Computed values

Crystal & Space group & System & Theory & Remark & Result \\
\hline
Th$_{5}$AsS$_{4}$ & Immm & - & PBEsol & - & formation energy from the elements -1.83 eV/atom \\
Tc-Fe compound TcFe$_{12}$ & R$\bar{3}$ & (14$\bar{5}$0) facet & r²SCAN & - & surface energy σ 2.60 J/m² \\
Rh$_{8}$InK$_{7}$Rb$_{16}$Cl$_{48}$ & P$\bar{3}$m1 & - & r²SCAN & - & cell volume per atom 33.1 Å^3/atom \\
TlYB$_{2}$O$_{6}$ & R$\bar{3}$ & (10$\bar{1}$7) facet & r²SCAN & perhaps lowered by a distortion & surface energy σ 0.85 J/m² \\
cubic double perovskite barium magnesium tungstate & - & - & PBEsol & - & modulus of elasticity in shear 81 GPa; Young's modulus E 203 GPa \\
barium calcium iodide BaCa$_{2}$I$_{6}$ & P$\bar{3}$1m & - & r²SCAN+rVV10 & - & K$_{0}$ 20 GPa \\
HfRuGe & P-62m & (20-21) surface & r²SCAN & - & surface energy σ 2.01 J/m² \\
BiSc4Te3 & P63/mmc & - & r²SCAN & - & crystal density 6.14 g/cm3; ΔE vs. competing phases 5 meV per atom; cohesive energy 4.37 eV/atom; total DOS at the Fermi energy 0.54 per eV per atom \\
InCdPS & R3m & (01$\bar{1}$5) facet & r²SCAN+rVV10 & may be polar & surface energy σ 0.95 J/m² \\
ordered Mg$_{0.75}$Hg$_{0.25}$O & Pmn2$_{1}$ & (120) facet & r²SCAN & - & surface energy σ 1.15 J/m² \\
Lu-Fe-Co compound LuFe$_{2}$Co & R$\bar{3}$m & (01$\bar{1}$5) facet & r²SCAN & - & surface energy σ 2.03 J/m² \\
Hg7Cd4 & P-6m2 & - & r²SCAN+rVV10 & - & formation energy from the elements 0.01 eV/atom \\
europium mercury oxide Eu$_{3}$HgO & Pm$\bar{3}$m & (110) facet & r²SCAN+rVV10 & - & E$_{vac}$ − E$_{F}$ 2.63 eV \\
barium strontium ruthenium oxide BaSrRuO$_{4}$ & I4mm & - & r²SCAN & the magnetic order is undecided & largest site-resolved magnetic moment 1.10 μB; net magnetization 0.23 T; modulus of the electron spin polarization P(E$_{F}$) 95 %; ferromagnetic stabilization energy relative to the lowest competing magnetic order 2 meV per magnetic atom \\
lanthanum zinc oxide La$_{2}$ZnO$_{2}$ & I4/mmm & - & r²SCAN & - & surface energy of the most stable facet and termination 0.54 J/m²; work function ϕ of the energetically favoured termination of the easiest-to-form crystal face 3.29 eV \\
ordered In$_{0.875}$Al$_{0.125}$Bi & F$\bar{4}$3m & - & r²SCAN+rVV10 & - & magnetization M 0.00 μ_B/atom \\
TiGeSi & Cmcm & - & r²SCAN+rVV10 & - & K$_{0}$ 128 GPa \\
barium aluminum silicide BaAl$_{3}$Si & I4mm & (110) facet & r²SCAN & - & surface energy σ 0.80 J/m² \\
Hf-Ni-Rh compound Hf$_{4}$NiRh & F$\bar{4}$3m & - & r²SCAN & - & crystal density 13.04 g/cm3; ΔE vs. competing phases -2 meV per atom; cohesive energy 6.41 eV/atom; total DOS at the Fermi energy 0.99 per eV per atom \\
BaSnO2 & C2/c & (001) surface & r²SCAN & - & valence band maximum below the vacuum level 3.00 eV \\
titanium niobium carbide TiNb$_{5}$C$_{6}$ & C2/m & - & PBEsol & - & magnetization M 0.00 μ_B/atom \\
Ti-Ni compound Ti$_{3}$Ni$_{7}$ & C2/m & P in an interstitial position (P$_{\mathrm{i}}$) & r²SCAN & with the framework broken & binding energy for single-P insertion -0.05 eV \\
silver zinc indium sulfide Ag$_{2}$ZnIn$_{2}$S$_{5}$ & Cm & As-for-S substitution (As$_{\mathrm{S}}$) & the study of a defect (r²SCAN, along one configuration coordinate) & - & full width at half maximum of the defect emission at room temperature 0.26 eV; defect Huang-Rhys factor S 10.1 \\
titanium tin oxide Ti$_{3}$Sn$_{7}$O$_{20}$ & Cmmm & - & the study of doping limits (r²SCAN, against HSE06's band edges) & - & p-type dopability limit above the valence band edge 1.01 eV \\